First-principles data

Formula & Symmetry & Method & n (E ∥ b, λ = 589 nm) & 589 nm refractive index along an indicatrix axis inclined at 9° to a & Refractive index at 589 nm nearly normal to the ab plane \\
\hline
C6H8N2O4S & P21/m & r2SCAN+rVV10 shifted to the HSE06 gap & 1.49 & 1.81 & 1.86 \\